Computed values

BaMg2Zn2Ge2 in R-3m, Si substituting for Ge, 1 in 8 by HSE06 (remark: doubtful) -> DOS near EF (about ±0.4 eV) 0.199 states/eV per atom
CuY2Mg2(110) in Ibam, #72, 11.5 Å film by r2SCAN-L -> WF 3.35 eV
Cr2CaO6 in C2/m, #12 by SCAN -> maximum atom-resolved spin moment 1.057 μ_B
Co5IrSc6(010) in Cmmm, #65, 19.7 Å film by BEEF-vdW (remark: doubtful) -> degree of spin polarisation around EF -9.61 %
CuB2C8N8, P substituting for N (site 1 of 3) in a sheet, 1 in 8 by HSE06 -> substitution energy E_sub 1.18 eV
In3B2P2As3 in Cm, #8, Si substitutional on P (3-fold site), 1 in 6 by N12 -> DOS near EF (about ±0.4 eV) 0.128 states/eV per atom
Zn2Ba2GeSi in P-6m2, #187 by r2SCAN -> DOS near EF (about ±0.4 eV) 0.295 states/eV per atom
Mo3WS6Te2 in P3m1, #156 by r2SCAN+rVV10 -> a 3.259 angstrom, cell parameter along the c axis 25.85 angstrom
MnMg2I6 in P-31m, #162, two-dimensional (2D) nanosheet, 1 layer by r2SCAN+rVV10 -> formation energy -1.30 eV per atom
Pb2Al16Ga9P18As9 in Imm2, #44, middle pair by HSE06 (remark: doubtful) -> total magnetization of the cell 2 μ_B
AlSc2Y in P4/mmm, #123 by BEEF-vdW -> DOS near EF (about ±0.4 eV) 1.237 states/eV per atom
Au3Ni8Sc in R3m, #160, neutral antisite Sc on the Au sublattice (next to 3 Au, 12 Ni and 1 Sc), 36-atom cell by r2SCAN (remark: doubtful: the average over energy may be far from the value at the Fermi level itself, and can even change the other way) -> DOS near EF (about ±0.4 eV) 0.948 states/eV per atom
NaHF2 in Pnnm, #58, Hg substitutional on Na, 1 in 8 by PBEsol -> substitution energy E_sub 4.69 eV
Pd2ZrSr in P4/mmm, #123, neutral missing Pd atom, 32-atom cell, from the pure elements by OFR2 (remark: doubtful: it includes the strain energy of another functional's geometry) -> formation energy 1.97 eV
ZnMgSSe in P63mc, #186 by GW (G0W0@r2SCAN) -> theoretical largest gap near EF 3.537 eV, theoretical energy gap between occupied and unoccupied states 3.537 eV
Zn4Cu2La in I4/mmm, #139, Ca substitutional on La, 1 in 4 by r2SCAN -> DOS near EF (about ±0.4 eV) 0.286 states/eV per atom